## Hf2TiSnS8, sheet, +3.2% biaxial strain in its plane
DFT-PBE results
valence band maximum below the vacuum level: 6.5 eV

## SiPH6F, sheet
DFT-PBEsol results
remark: doubtful
valence band maximum below the vacuum level: 7.3 eV

## HfZrSe4, sheet
SCAN results
valence band maximum below the vacuum level: 5.9 eV

## CGe, nanosheet, uniaxial strain of +1.6% parallel to the shortest primitive vector
MS2 results
valence band maximum below the vacuum level: 4.9 eV

## ordered MoSe0.5S1.5, nanosheet, biaxially strained in plane by +0.8%
PW91 results
valence band maximum below the vacuum level: 5.7 eV

## CaI8Pb3, nanosheet, biaxially strained in plane by +1.5%
HSE06@PBE results
valence band maximum below the vacuum level: 7.0 eV

## HfO2S3SeZr, nanosheet, biaxially strained in plane by -2%
HSEsol results
remark: doubtful
valence band maximum below the vacuum level: 5.6 eV

## ordered In0.5Ga0.5Te, nanosheet
PBE+SOC results
remark: doubtful
valence band maximum below the vacuum level: 4.9 eV